Computed values

PBEsol run on AlCoFeSi (space group #216) finished: shear modulus μ = 138 GPa, Young's modulus = 347 GPa
r2SCAN run on Mg5Sn3C2N10 (space group #166) finished: shear modulus μ = 52 GPa, Young's modulus = 140 GPa
r2SCAN run on Hf2Nb9Tc (space group P4/mmm) finished: shear modulus μ = 20 GPa, Young's modulus = 58 GPa
r2SCAN run on In3AuPd2Ti3Li2 (space group #119) finished: shear modulus μ = 54 GPa, Young's modulus = 141 GPa
PBEsol run on BeNb5Si2 (space group #140) finished: shear modulus μ = 93 GPa, Young's modulus = 241 GPa
r2SCAN run on IrPTe (space group #198) finished: shear modulus μ = 114 GPa, Young's modulus = 278 GPa
r2SCAN run on famatinite-type Ga3InN4 finished: shear modulus μ = 93 GPa, Young's modulus = 239 GPa
r2SCAN run on Ga2ZnIr2RuGe2 (space group #52) finished: shear modulus μ = 86 GPa, Young's modulus = 222 GPa
r2SCAN run on Al3GaAs4 (space group #121) finished: shear modulus μ = 45 GPa, Young's modulus = 114 GPa
r2SCAN run on cinnabar HgTe (space group P3121) finished: shear modulus μ = 10 GPa, Young's modulus = 23 GPa; vs measured: HgTe (F-43m): shear modulus = 14.6 GPa (290 K, Hill average from single-crystal stiffnesses), Young's modulus = 39.4 GPa (290 K, Hill average from single-crystal stiffnesses)
r2SCAN run on Nb3YO6 (space group #189) finished: shear modulus μ = 102 GPa, Young's modulus = 256 GPa
r2SCAN run on Li5SbO5 (space group #12) finished: shear modulus μ = 72 GPa, Young's modulus = 175 GPa